[r2SCAN+U] BaMn2CmO6 (space group P4/mmm): G = 103 GPa, E = 259 GPa
[AMSET (on HSE06's bands)] stannite-type silver zinc tin sulfide: photodiode electron mobility μn = 328.6 cm2/V·s, hole drift mobility in the photodiode = 31.3 cm2/V·s
[r2SCAN meta-GGA] CrB-type vanadium monoboride(131) surface: surface energy σ = 3.92 J/m²
[r2SCAN+rVV10] Sr6Bi3O (strontium bismuth oxide) (space group Cmc2_1): heat of formation = -1.36 eV/atom
[r2SCAN+rVV10] BiCuS (space group Pnma): mass density = 7.21 g cm⁻³, energy above the lowest-energy combination of other phases = 94 meV/atom, cohesive energy of the solid = 3.41 eV/atom
[r2SCAN+rVV10] Ba4Pt2Br (barium platinum bromide) (space group R-3m): heat of formation = -1.13 eV/atom
[r2SCAN+U] CsCu3O2 (cesium copper oxide) (space group P-3m1), (0001) slab: surface energy σ = 0.29 J/m²
[Boltzmann equation in the hybrid HSE06, with Cd's mass set to 200.6] CdBeS2 (cadmium beryllium sulfide) (space group I-42d), temperature: 300, mass of: Cd, mass: 200.6: wave-like tunneling fraction of κL at 300 K from the HSE06 Boltzmann transport equation with one element's atomic mass altered = 1.71 %, HSE06-BTE ratio of four-phonon to total scattering for heat-conducting modes at T = 300 K, with the mass of one atomic species altered = 8.1 %, Λ50% of κL accumulation (300 K, BTE, HSE06, one element's mass changed) = 242.8 nm, HSE06 phonon BTE thermal conductivity in the a direction at 300 K with a modified mass for one atomic species = 8.66 W/m·K, κph,b (300 K, HSE06 BTE, modified mass for one atomic species) = 8.66 W/m·K, κph parallel to c at 300 K from the Peierls–Boltzmann equation at the HSE06 level, with one element assigned a different mass = 6.23 W/m·K
[r2SCAN+rVV10] Ga5As3Te3 (space group Pmm2) (remark: without scattering by electrons): lattice thermal conductivity along the a axis at 300 K from the Boltzmann transport equation with r2SCAN = 10.52 W/m·K, lattice thermal conductivity along the b axis at 300 K (BTE, r2SCAN) = 4.52 W/m·K, lattice thermal conductivity along the c axis at 300 K (BTE, r2SCAN) = 5.08 W/m·K, isotopically pure average lattice thermal conductivity at 300 K (r2SCAN, BTE) = 6.90 W/m·K, lattice thermal conductivity along the most conductive direction at 300 K (BTE, r2SCAN) = 10.52 W/m·K
[r2SCAN meta-GGA] MnP-type zirconium monotelluride: G = 49 GPa, E = 125 GPa
[r2SCAN+rVV10] Zr3O3N2(011) surface (space group Cmcm): surface energy σ = 1.46 J/m²
[r2SCAN with independent particles and HSE06's gap] ordered MgSn0.5Ge0.5P2 (space group I-4): spread of the absorption onset energy E_onset between polarisations = 0.12 eV, IPA optical dielectric constant = 8.15, theoretical maximum solar cell efficiency for a film 500 nm thick = 10.9 %, optical absorption coefficient α at 589 nm = 0.00 per μm